Task: estimate the HSE06 ΔSCF on r2SCAN+rVV10 geometries result for a surface Hf atom (bonded to 5 F and O, and to Cl of the adsorbate; 1.8 Å below the adsorbate-free surface's top heavy atom) beside intact adsorbed ZrCl4 on am-HfO<sub>2</sub> with a surface F concentration of 6.7 at./nm² (coverage 0.84 per nm²) (remark: its lab check passed, but had no case like this; one small patch, and a learned potential made the glass; the surface is metastable, as it has a lower form; a bond of the surface opens; less sure for a transition metal in a compound).
Answer: hafnium 4f7/2 core-electron binding energy shift (ΔCEBE) from the same level in the substrate 1.28 eV